LiNbO3-type magnesium metastannate, Mg-on-Sn antisite; r²SCAN with HSE06 band edges (remark: further charges may be stable); number of unpaired spins in charge state +2: 0.00; number of unpaired spins in charge state 0: 0.00; number of unpaired spins in charge state -1: 1; number of unpaired spins in charge state -2: 0.00
hexagonal tungsten bronze-type aluminum fluoride; r²SCAN; shortest Al–F bond length: 1.80 Å